First-principles data

crystal, symmetry, method, remark, ΔHf [eV/atom]
Cs2Ga2As2O, C2/m, SCAN+rVV10, -, -1.0
Ru3 V1, P6₃/mmc, MS-B86bl, doubtful: it includes the strain energy of another functional's geometry, -0.1